Computed values

SOGGA run on gadolinium tantalate (P2/c, #13), Nb-for-Ta substitution, 1 out of 4 (remark: doubtful: it includes the strain energy of another functional's geometry) finished: substitutional energy = 0.42 eV
DFT (PBEsol) run on YScPt2 (P2_1/m, #11), Ag-for-Pt substitution (10-fold site), 1 out of 16 finished: substitutional energy = 1.76 eV
DFT (PBEsol) run on α-cobalt dicyanamide, Se-for-N substitution (next to 1 C), 1 out of 24 finished: substitutional energy = 1.98 eV
DFT (PBEsol) run on L21 MnCo2Al, Fe-for-Al substitution, 1 out of 8 finished: substitutional energy = 1.42 eV
PET-OMAD-S (machine-learned potential) run on Cu3AsS4 (P-43m), Cd substituting for As, 1 in 4 finished: substitutional energy = -0.51 eV
OFR2 run on In4Ga3As7 (Cm, #8), Hg-for-In substitution (site 3 of 4), 1 out of 12 (remark: doubtful: it includes the strain energy of another functional's geometry) finished: substitutional energy = 1.25 eV
r2SCAN+rVV10 run on 3R-cuprous aluminate, Co-for-Al substitution, 1 out of 16 (remark: doubtful: it includes the strain energy of another functional's geometry) finished: substitutional energy = 4.65 eV
r2SCAN meta-GGA run on MgLaNO (Pca2_1, #29), Ga-for-Mg substitution, 1 out of 8 finished: substitutional energy = 2.18 eV
optB88-vdW run on Ba3BiO (R-3m), Si substituting for Bi, 1 in 7 (remark: doubtful: it includes the strain energy of another functional's geometry) finished: substitutional energy = 1.61 eV
HSE06 hybrid DFT run on GaAl5As5Sb (P3m1, #156), Se-for-Sb substitution, 1 out of 4 (remark: doubtful: it includes the strain energy of another functional's geometry) finished: substitutional energy = -0.32 eV
AM05 run on Co2AuSi4 (R-3m), Ga substituting for Si (10-fold site), 1 in 16 (remark: doubtful: it includes the strain energy of another functional's geometry) finished: substitutional energy = 0.93 eV
SevenNet-l3i5 (machine-learned potential) run on MgTiIrGa (F-43m, #216), Nb-for-Ti substitution, 1 out of 16 finished: substitutional energy = 0.53 eV
DFT (PBEsol) run on δ-tungsten mononitride (P-6m2, #187), Co-for-W substitution, 1 out of 18 finished: substitutional energy = -0.99 eV
r2SCAN meta-GGA run on Fr3K2AgSb2 (R-3m, #166), Te-for-Sb substitution, 1 out of 8 (remark: doubtful) finished: substitutional energy = -0.23 eV
HSE06 hybrid DFT run on Sr3Sn5 (Cmcm, #63), Ga-for-Sn substitution (11-fold site), 1 out of 20 (remark: doubtful: it includes the strain energy of another functional's geometry) finished: substitutional energy = 0.10 eV
r2SCAN meta-GGA run on Y3Ag3Al8 (C2/m), Zn substituting for Al (5-fold site), 1 in 16 finished: substitutional energy = -0.17 eV